First-principles data

r2SCAN+rVV10 run on AlMe3 adsorbed on bare Ti(0001), molecular adsorption, coverage 0.84 nm⁻² (remark: the slab's magnetism is unchecked; the slab's magnetism is probably much exaggerated; at best metastable, as a reacted form is lower in r2SCAN+rVV10) finished: length of the shortest adsorbate-to-surface Al-Ti bond = 2.70 Å, length of the shortest adsorbate-to-surface C-Ti bond = 2.33 Å, length of the shortest adsorbate-to-surface H-Ti bond = 2.04 Å, largest Δr(Al–C) upon adsorption = 0.214 Å, largest Δr(C–H) upon adsorption = 0.110 Å
rev-vdW-DF2 run on Al(C2H5)F adsorbed on Al-terminated γ-TiAl(110) finished: d(Al_ads–Ti_surf), shortest = 2.68 Å, nearest-neighbour distance from adsorbate Al to surface Al = 2.75 Å, d(F_ads–Al_surf), shortest = 1.86 Å, internal Al-C bond length of the adsorbate = 1.98 Å, longest C-H bond length in the adsorbate = 1.11 Å, length of the C–C bond in the adsorbed state = 1.53 Å
rev-vdW-DF2 run on AlMe3 adsorbed on bare TiN(111), ending in Ti, coverage 1.08 per nm², intact (remark: may include a change of the slab's magnetic state; at best metastable, as a reacted form is lower in r2SCAN+rVV10) finished: length of the shortest adsorbate-to-surface Al-Ti bond = 2.69 Å
rev-vdW-DF2 run on Al(N(CH3)2)Cp adsorbed on Al-terminated Al3Ti(110) finished: d(Al_ads–Ti_surf), shortest = 2.61 Å, nearest-neighbour distance from adsorbate Al to surface Al = 2.74 Å, d(N_ads–Al_surf), shortest = 2.04 Å, d(C_ads–Al_surf), shortest = 2.55 Å, internal Al-N bond length of the adsorbate = 1.98 Å, internal C-N bond length of the adsorbate = 1.48 Å